Crystal	Case	Theory	Remark	Segregation energy from substitutional solution in the MoSi₂ bulk (negative when the solute is bound) [eV]
Ti substitutional for Mo at the C11b MoSi₂ (211) twin boundary	solute on the Mo site 1.6 Å away from the interface plane, boundary area of 0.85 nm² per solute atom	DFT (r2SCAN)	not checked against measurements	-0.31